Simulation summary

Formula  Case  Theory  Remark  Result
Si-N bond breaking by H2O (aqueous, Si3N4 cluster model Si(NH2)3-NHSiH3)  associative route in pure H₂O, 3 explicit waters in addition to the reactants  ωB97M-V/C-PCM//B3LYP-D4  this method missed its lab check; the change with temperature is unreliable; ωB97M-V's Si-N barriers are far below those from measured etch rates  log10(k_Eyring/s⁻¹) per bond at 80 °C in pure water -0.4; log10(k_Eyring/s⁻¹) per bond at 160 °C in pure water 0.6
Si-O bond-breaking reaction in wet etching of borosilicate glass (modeled as a Si(OH)3-OB(OH)2 cluster) by aqueous HF2⁻  3 additional explicit water molecules, 1 M etchant, associative mechanism  LC-ωPBE-D3(BJ)/SMD//B3LYP-D4  this method missed its lab check; the change with temperature is unreliable  log10 of the Eyring rate constant per bond (s⁻¹) at 80 °C and 1 M etchant 4.6
aqueous Ga(OH)2(H2O)-AsH2 + H3PO4 reaction (Ga–As cleavage, GaAs cluster model)  no further explicit waters, etchant at 1 mol/L, a path on which the metal first binds the new group  r2SCAN-D4/SMD//B3LYP-D4  this method missed its lab check; the change with temperature is unreliable; the metal has fewer neighbors than in many solids, so may react far more easily than its film; the metal may hold too few waters; ωB97M-V's barriers on metals are below measured ones  log10 of the Eyring rate constant per bond (s⁻¹) at 80 °C and 1 M etchant 3.8; log10 of the Eyring rate constant per bond (s⁻¹) at 160 °C and 1 M etchant 5.5
aqueous Si(OH)2F-OSiH3 + H2SO4 reaction (Si–O cleavage, SiO2 cluster model)  microsolvated by 3 additional H2O, c(preassociated etchant) = 1 mol/L, associative path  r2SCAN-D4/SMD//B3LYP-D4  this method missed its lab check; the change with temperature is unreliable  log10(k_Eyring/s⁻¹) per bond at 80 °C with 1 mol/L pre-associated etchant 1.2; log10(k_Eyring/s⁻¹) per bond at 160 °C with 1 mol/L pre-associated etchant 1.4